DFT results

Calculations on S replacing Se at the I2 fault, (0001) plane, in hexagonal CdSe (cadmium selenide) (space group P6_3mc, #186) (charge 0) with r²SCAN (VASP) (remark: not checked against measurements; no larger than its uncertainty) yield a change in the fault energy per 1% of sites (of the Se sites, estimated for a dilute random solution) of 0.1 mJ/m².
Calculations on Co on Os's site at the I2 stacking fault on (0001) in Os (space group P63/mmc) with r²SCAN (remark: this method missed its lab check; the reference site may not be converged) yield a change in fault energy per 1% of sites, estimated for a dilute random solid solution of -10.7 mJ/m².